Q: What does r²SCAN give for diffusion of the W vacancy along the (211) twin boundary in C11b WSi2 (remark: not checked against measurements; may depend on the cell's width)?
A: The E<sub>seg</sub> relative to the same defect in bulk WSi<sub>2</sub> (negative = bound) is -0.54 eV.